First-principles data

CH3-functionalized a-SiO2 with 4.1 Si-CH3 sites per nm², surface Si atom (bonded to 4 O; 2.2 Å below the adsorbate-free surface's top heavy atom) beside reacted Cl2 (split into CH3Cl (with CH3 from the slab, with no bond to the surface) and Cl (on Si)), coverage = 0.69/nm2 by HSE06 ΔSCF on r²SCAN+rVV10 geometries (remark: its lab check passed, but had no case like this; one small patch, and a learned potential made the glass; other products may be lower) -> core-level Si 2p3/2 binding energy (from the vacuum level of the adsorbate-free surface, calibrated to one measured line) 108.11 eV, core-level Si 2p3/2 binding-energy shift (relative to the substrate's own line) 0.01 eV
amorphous form of InGaZnO4, In atom (bonded to 6 O; 3.88 Å from the defect) at an O vacancy (charge +2; the missing O was bonded to 2 Ga and 1 Zn; nearest metals Zn at 1.9 Å, Ga at 2.1 Å, Ga at 2.7 Å, In at 3.6 Å and Ga at 3.8 Å) by r2SCAN (remark: such values missed their lab check, which had only other elements; a learned potential made the glass; includes a lasting rearrangement of the glass) -> quadrupole coupling C_Q of ¹¹⁵In 229 MHz, field-gradient asymmetry η 0.10